First-principles data

formula & symmetry & case & theory & remark & result \\
\hline
m-hafnium oxide & - & Al_Hf–Al_Hf complex, spin-polarized, total moment 2 μB at charge state +2 and 1 μB at charge state +1 & DD-r²SCAN & the same atoms are lower as another defect; the host also self-traps holes; such values missed their lab check & vertical photoionization energy (hole release from charge +2) 2.44 eV \\
isolated Ta adatom on Mo(110) under 3% biaxial compressive strain & - & - & RPBE & not checked against measurements & hopping diffusion barrier in the easiest direction 0.482 eV \\
antipolar Pbca-ZrO2 with 3.12% of the host cations replaced by strontium and 3.12% by tungsten & - & fully relaxed Zr30SrWO64 supercell, one special quasi-random structure & DFT (PBEsol) & not checked against measurements & shortest edge of the pseudocubic cell 5.034 Å; middle edge of the pseudocubic cell 5.084 Å; longest edge of the pseudocubic cell 5.254 Å \\
Ru(10-10) + 9.8 O nm⁻² (terrace) & - & etch step *RuO + *O → RuO2(g) (the Ru is an adatom, and takes O from the terrace), surface unit cell of 0.92 nm² & r²SCAN+rVV10 & r2SCAN+rVV10's magnetism here may be an artefact & Bader charge of the reacting O atom at the transition state -0.92 e \\
CHNH2(ads) → NH2(ads) + CH(ads) on Al-terminated ZrAl3-type ZrAl3(110) & - & - & r²SCAN+rVV10//rev-vdW-DF2 & not checked against measurements & reaction energy (each species adsorbed separately) -1.93 eV \\
Si–N bond-breaking reaction between HF2⁻ and a cluster mimicking silicon nitride (Si(NHSiH3)(OH)2-NHSiH3) under aqueous conditions & - & 3 extra explicit H2O, [etchant] = 1 M, second alternative to the lowest path found, associative & LC-ωPBE-D3(BJ)/SMD//B3LYP-D4 & this method missed its lab check; ωB97M-V's Si-N barriers are far below those from measured etch rates & Gibbs energy barrier at 25 °C (largest rise from the reactants or any minimum reached first) 59.7 kJ/mol \\
Si(111) surface with each topmost Si atom capped by a single OH & - & etch step (*Si)3Si(OH) + HF(g) + HF(g) → (*Si)2SiF(OH) + *SiH + HF(g) (HF breaking the Si-Si back bond, with a second HF as the proton's relay), 1.15 nm² supercell & HSE06-D3(BJ)//r²SCAN+rVV10 & r2SCAN+rVV10 missed its lab check on barriers & activation barrier (from the adsorbed state) 2.28 eV; transition-state energy (relative to the separated reactants) 0.76 eV; reverse barrier (from the adsorbed products) 1.59 eV \\
wurtzite-type AlN with zinc substituted on 16.7% and titanium on 16.7% of the cation sites & - & (0001) film, biaxial strain ε = +1%, one Al32Zn8Ti8N48 quasirandom cell, lowest-lying unconstrained +P to −P path found, 48 f.u. & DFT (PBEsol) & not checked against measurements & switching barrier 71.2 meV per formula unit \\
gaseous AlH(OMe) & - & name: hydrido(methoxo)aluminium & binary-encounter-Bethe (BEB) theory on G0W0 levels//ωB97X-D3(BJ) & this method missed its lab check & peak total electron-impact ionization cross section 8.58 Å² \\
amorphous multicomponent oxide with In, Ga and Zn cations in a mole ratio of 1:1:4 & - & O atom (bonded to 4 Zn; 3.26 Å from the defect) at an O vacancy with one H 2.9 Å away (charge -1; as H on metal; the missing O was bonded to 4 Zn; the metals nearest to the vacant site are Zn at 1.1 Å, Zn at 1.6 Å, Zn at 2.2 Å, Zn at 3.2 Å and Zn at 3.3 Å) & HSE06 on r²SCAN geometries & such values missed their lab check; a learned potential made the glass; metals trap two of the electrons, and in HSE06 such forms are almost never as stable as charge +1; includes a lasting rearrangement of the glass & quadrupole coupling C_Q of ¹⁷O -2.19 MHz \\
(101)-oriented alpha-cristobalite SiO2 with 4.9 Q3 Si-OH surface sites per nm² & - & band of the twist of CH2 bonded to two C (mixed with the wag of CH2 bonded to two C; the higher in wavenumber of 2 such; one mode per cell) at the reacting site after the step Ru(chd)(CO)3 → Ru(chd)(CO)2* + CO (chd = 1,3-cyclohexadiene), 1.6 nm² supercell & rev-vdW-DF2 & such values missed their lab check in r2SCAN+rVV10; the product may have lower forms & harmonic wavenumber 1219 cm-1 \\
a-Ga-Zn-O (cation ratio Ga:Zn = 5:1) & - & Ga atom (with a share of the trapped electrons; neighbours O at 1.84, 1.92 and 1.98 Å; nearest metal Ga at 2.40 Å; 1.66 Å from the defect) at an O vacancy holding one H (charge -1; as H on metal; the missing O was bonded to 3 Ga; nearest metals Ga at 1.6 Å, Ga at 1.7 Å, Ga at 2.1 Å, Ga at 3.2 Å and Ga at 3.6 Å) & LAK ΔSCF on r²SCAN geometries & not checked against measurements; a learned potential made the glass; metals trap two of the electrons; without the cell's charged background, about 0.2 eV higher per unit of positive charge & core-level Ga 2p binding-energy shift (relative to its element's mean in the defect-free film) -0.25 eV \\
amorphous multicomponent oxide with In, Ga and Zn cations in a mole ratio of 1:4:1 & - & Ga atom (bonded to 5 O; 3.36 Å from the defect) at interstitial H (charge +1; as a hydroxyl; nearest metals Zn at 2.5 Å, Ga at 2.6 Å, In at 2.6 Å, Ga at 2.8 Å and Ga at 2.8 Å) & r2SCAN meta-GGA & such values missed their lab check; a learned potential made the glass; includes a lasting rearrangement of the glass & quadrupole coupling C_Q of ⁷¹Ga 5.5 MHz; field-gradient asymmetry η 0.41 \\
reaction Rh(acac)(cod)* → Rh(acac)* + cod* on Rh(111) precovered with 5.7 NH per nm² & - & 1.57 nm² cell, acac: acetylacetonate, cod: 1,5-cyclooctadiene & harmonic transition-state theory on rev-vdW-DF2 & this method missed its lab check on clean surfaces' barriers; any barrier to entering the layer is left out; only an estimate, as no saddle converged; may be too fast, as any rise to the separated fragments isn't counted & log10 of the reaction probability per collision from the gas (300 °C, if the layer doesn't block it) -10.4 \\
adsorbate-free Co (0001) facet & - & surface Co atom (bonded to 9 Co, and to Ga of the adsorbate; 0.2 Å above the adsorbate-free surface's top heavy atom; one of 3 alike) beside intact adsorbed GaEt3, θ = 1.19 nm⁻² & r²SCAN ΔSCF on r²SCAN+rVV10 geometries & its lab check passed, but had no case like this; at best metastable, as a reacted form is lower; about the mean of a spin-split line & core-level Co 2p3/2 binding-energy shift (relative to the substrate's own line) -0.12 eV; initial-state part of the Co 2p3/2 shift (relative to the substrate's own line) -0.17 eV; final-state (screening) part of the Co 2p3/2 shift (relative to the substrate's own line) 0.05 eV \\
amorphous In-Ga oxide (In:Ga = 1:2) & - & O atom (bonded to 1 In and 2 Ga; 2.67 Å from the defect) at an O vacancy with one H 2.3 Å away (charge -1; as H on metal; the missing O was bonded to 1 In and 3 Ga; the metals nearest to the vacant site are Ga at 1.6 Å, Ga at 1.7 Å, Ga at 2.3 Å, In at 2.7 Å and Ga at 3.3 Å) & LAK on r²SCAN geometries & such values missed their lab check; a learned potential made the glass; metals trap two of the electrons, and in HSE06 such forms are almost never as stable as charge +1; the sign means little, as η is near 1 & quadrupole coupling C_Q of ¹⁷O -4.58 MHz \\
hafnium nitride & Fm-3m, #225 & He bound to the N vacancy, helium with 3 Hf and 3 N in its coordination shell & PBEsol on rescaled r²SCAN geometries & not checked against measurements & binding energy of interstitial He to the vacancy (positive if they attract, without zero-point energy) 0.83 eV; binding energy of interstitial He to the vacancy (positive if they attract, with zero-point energy from r2SCAN) 0.86 eV \\
a-Ga-Zn-O (cation ratio Ga:Zn = 2:1) & - & Zn atom (bonded to 4 O; 3.81 Å from the defect) (the lower in coupling of 2 such) at an O vacancy (charge 0; the missing O was bonded to 2 Ga and 1 Zn; nearest metals Ga at 1.4 Å, Ga at 1.7 Å, Zn at 2.1 Å, Ga at 3.5 Å and Ga at 3.8 Å) & LAK on r²SCAN geometries & such values missed their lab check; a learned potential made the glass; the sign means little, as η is near 1 & quadrupole coupling C_Q of ⁶⁷Zn -21.8 MHz \\
interstitial B near the interface of Si4O5N2 on Si(001) & - & 0.5 Å into the amorphous Si4O5N2 from interface 2, bonded to 1 O + 2 Si at charge +1, bonded to 1 N + 1 O + 1 Si at charge -1, Fermi level at the VBM of Si, against α-rhombohedral B & HSE06 hybrid DFT & one site in one model; its depth differs with its charge; not checked against measurements & formation energy (charge +1) 1.33 eV \\
Al3Hf & I4/mmm & free-standing 0.47 nm diameter [100] nanowire, D022 structure, 4 atoms per repeat, as Al3Hf, in a competing spin state with moments of up to 0.27 μB that sum to 0.4 μB & RPBE on rescaled r²SCAN geometries & not checked against measurements; functionals differ widely on its moments; another spin state competes & ballistic conductance per cross-sectional area (300 K, current along the wire) 0.791 ×10¹⁵ S/m² \\
N vacancy near the interface of Al0.25Ga0.75N strained in-plane to the GaN(0001) lattice & - & 4.2 Å into the GaN from interface 1, the Ga face, (0001), of GaN against Al0.25Ga0.75N, total charge +1, reaction: the N vacancy + H2 → 2 H on its cations & r²SCAN + harmonic transition-state theory & one path at one site in one model; only H's modes are counted; no tunnelling; not checked against measurements & kinetic isotope effect on the reverse rate, hydrogen over deuterium (at 125 °C) 1.5; kinetic isotope effect on the reverse rate, hydrogen over deuterium (at 400 °C) 1.4 \\
beta-gallium oxide & - & Mg_Ga–S_O complex, charge 0, spin 1/2, on the O site with 3 Ga at a mean 1.91 Å and the Ga site with 6 O at a mean 2.00 Å, about C1 symmetry, nucleus: Mg with 5 O at 1.97 to 2.14 Å and 1 S at 2.55 Å, part of the defect, 2.55 Å from the atom with the most spin & HSE06 hybrid DFT & this charge is never the stable one; the isotropic part lacks core polarization & isotropic ²⁵Mg hyperfine coupling a -1.73 MHz; axial ²⁵Mg hyperfine coupling b (A∥ = a + 2b) -0.92 MHz \\
wurtzite AlN & P63mc & S on N's site next to Ti on Al's site, charge +1, spin 1/2, about Cs symmetry, nucleus: Al with 4 N at 1.86 to 1.94 Å, 2.76 Å from the atom with the most spin, mean of 2 alike & HSE06 hybrid DFT & the isotropic part lacks core polarization & principal ²⁷Al hyperfine value (smallest in size) 11.7 MHz; principal ²⁷Al hyperfine value (middle in size) 12.8 MHz; principal ²⁷Al hyperfine value (largest in size) 13.2 MHz \\
bare θ-TaN(0001), ending in Ta & - & ordered monolayer of the phosphonic acid C12H27O3P (R-PO(OH)2 → RPO3H* + ½ H2, R = dodecyl), 4.48 molecules per nm², 1 per cell & rev-vdW-DF2 & this kind of calculation missed its lab check; such changes were mostly too negative & change in work function on coating -3.26 eV \\
normal spinel magnesium aluminate & - & W_i, chemical potentials referenced to the elemental phases & HSE06 hybrid DFT & a lower state may be missing; the guest may have taken a host atom's site; an unsure finite-size correction; a hybrid suits this metal reservoir poorly; not checked against measurements & formation energy with Fermi level at valence band top (charge +6) -8.37 eV \\
a 4-layer stack of WSe2 in AbA BcB CaC BcB stacking & - & sites lettered from the bottom, anions in capitals & optB86b-vdW & not checked against measurements; sensitive to the choice of valence shells & interlayer binding energy (per interface) 24.80 meV/Å² \\
freestanding HfO2 membrane with (-111) faces and 6 cation layers, derived from the monoclinic P21/c polymorph & - & 2×1 cell, bare faces, 2 lanthanum in place of hafnium and 1 oxygen vacancy per 87 Å² cell, dopants in the middle layers & r²SCAN on r²SCAN+rVV10 geometries & not checked against measurements & solution energy (taking up hexagonal La2O3 and giving off monoclinic HfO2) 1.249 eV per La; magnitude of the change on doping in the vacuum-level step 0.41 eV \\
m-zirconia & - & C_O–C_O complex, charge -1, spin 1/2, on the O site with 4 Zr at a mean 2.21 Å and the O site with 3 Zr at a mean 2.09 Å, about C1 symmetry, nucleus: Zr with 5 O at 2.04 to 2.51 Å and 2 C at 2.14 to 2.18 Å, 2.18 Å from the atom with the most spin & r²SCAN on HSE06 geometries & this charge is never the stable one & net spin on the atom (in its Voronoi cell) 0.017 electrons \\
diamond (carbon) & - & Bi_C, charge state q = 0, spin S = 1/2, defect density 1×10²⁰ cm⁻³ & HSE06 (partly with r²SCAN force constants) + T-matrix and Boltzmann transport & the same calculation in r2SCAN missed its lab check; leaves out scattering by the defect's spin or reorientation; from a small supercell, whose images affect the defect strongly & lattice thermal conductivity at 300 K (free paths limited by boundaries to 20 nm) 61.5 W/(m K); lattice thermal conductivity at 300 K (free paths limited by boundaries to 100 nm) 159 W/(m K); lattice thermal conductivity at 300 K (free paths limited by boundaries to 1000 nm) 277 W/(m K) \\
Zn diffusion along the coincidence interface of Cu(111) with C-terminated 3C-SiC(-1-1-1) & - & 13:9 coincidence cell, rotation angle 13.9°, SiC strained by -1.4% and -1.4% & DFT (PBEsol) & the same calculation in r2SCAN missed its lab check; an idealized interface & activation energy including any defect formation (along [-101]) 1.24 eV; activation energy including any defect formation (along [1-21]) 1.24 eV; activation energy in the easiest direction minus the bulk's -0.77 eV; activation energy in the easiest direction minus the bulk's, plus the segregation energy -0.83 eV \\
Σ7 (0001) twist grain boundary in hcp Hf & - & - & PBEsol + Landauer transport & the same calculation in r2SCAN missed its lab check; may include another fault beside the boundary & specific resistance 2.36 fΩ m²; mean electron reflection probability 58.7 %; Landauer conductance per area 0.2484 ×10¹⁵ S/m² \\
Ir(100) with adsorbed cyclo-CH2CH2CHCHCH2CHCHCH & - & - & r²SCAN+rVV10//rev-vdW-DF2 & the same calculation in rev-vdW-DF2 missed its lab check & formation energy (against CH4(g) and H2(g)) 5.83 eV \\